Computed values

RuNb4Ta4(41-53) surface [R3, #146] by r²SCAN+rVV10 => surface formation energy 3.13 J m⁻²
Sn4TiO10 [P-42_1m, #113] by HSE06 hybrid DFT => atomic volume 11.7 Å³ per atom
CrYGeO5 [Pbam, #55] by r²SCAN+U => atomic volume 11.0 Å³ per atom
ordered In0.25Ga0.75N(110) surface [P-43m, #215] by r2SCAN meta-GGA => surface formation energy 1.79 J m⁻²
Ta3Bi2S6 [P6_3/mcm, #193] by r²SCAN+rVV10 => maximum directional plasma frequency ωp,max 2.60 eV
Zn5Cu2Ru [I4/mmm, #139] by r²SCAN, for the best-conducting or the mean polarisation (remark: above a zero of ε1 at 2.07 eV that is too damped to count) => Epl of the lowest plasmon mode (best-conducting or average polarization) 14.86 eV
Cd4Ge2O10 [Imm2, #44], temperature: 300 by HSE06 hybrid DFT => c-axis κl at T = 300 K obtained by solving the BTE at the HSE06 level 2.79 W/(m K)
KBaGdMo3O12 [C2] by r²SCAN+U => maximum longitudinal piezoelectric strain coefficient 1.0 pC/N, piezoelectric coefficient e33 along the direction of its maximum 0.05 C/m², maximum e31,f 0.09 C/m², hydrostatic piezoelectric strain constant 0.3 pC/N, minimum principal converse piezoelectric coefficient d with the field along the polar axis -1.3 pC/N, largest shear piezoelectric strain constant 2.6 pC/N
Pt3Ni5 [P4/mmm, #123] by r2SCAN meta-GGA (remark: the magnetic order is undecided) => total magnetic moment per atom 0.63 Bohr magnetons per atom
MnZnCl4(011) surface [P2_1/c, #14] by r²SCAN+U+rVV10 => surface formation energy 0.18 J m⁻²
AuNb [Cmme, #67] by r2SCAN meta-GGA => atomic volume 17.6 Å³ per atom
Fe8C [I4/mmm] by r2SCAN meta-GGA => K0 185 GPa
ZnTeO4 [P2/c, #13] by Boltzmann equation in the hybrid HSE06 => HSE06 BTE fraction of phonon thermal conductivity arising from intermode tunneling at 300 K 6.40 %, κL anisotropy (max/min) at 300 K from the HSE06 phonon BTE 1.60, HSE06-BTE phonon thermal conductivity at 300 K, minimised over all directions 3.77 W/(m K), avg. phonon linewidth/frequency (300 K, BTE, HSE06) 1.95 %, direction-averaged lattice thermal conductivity κ_lat at 300 K from the HSE06 phonon BTE 4.58 W/(m K), orientation-averaged phonon thermal conductivity at 300 K for a crystallite size of 20 nm, calculated with the HSE06 hybrid functional 2.52 W/(m K)
Al2Cu2Te3Se [C2, #5] by r2SCAN meta-GGA => phononic thermal conductivity κph parallel to the crystallographic a axis at 300 K from the BTE at the r2SCAN level 8.04 W/(m K), κph(300 K) parallel to b from the Peierls–Boltzmann equation at the r²SCAN level 7.07 W/(m K), κL,c(300 K) from DFT (r2SCAN) + phonon BTE 7.88 W/(m K), κ-weighted median phonon MFP (r2SCAN, BTE, 300 K) 155.9 nm, lattice contribution to the thermal conductivity at 300 K (directional average, single isotope per element, r2SCAN + BTE) 7.81 W/(m K), Γ_4ph/Γ_total of heat-carrying phonons at 300 K (r2SCAN, BTE) 13.4 %
ordered BeTe0.75Se0.25 [I-42m, #121], temperature: 300 by Boltzmann equation in r²SCAN => lattice thermal conductivity (κxx + κyy + κzz)/3 at 300 K in r2SCAN 39.7 W/(m K), lowest directional κL at 300 K (r2SCAN, phonon BTE) 38.99 W/(m K), ratio of largest to smallest principal lattice thermal conductivity at 300 K from the phonon Boltzmann equation at the r²SCAN level 1.03, r2SCAN BTE mode-averaged phonon linewidth normalized by frequency at 300 K 0.29 %, off-diagonal fraction κOD/κL at 300 K (BTE, r2SCAN) 0.30 %
Al7C3N3 [P63mc] by r2SCAN meta-GGA => K0 181 GPa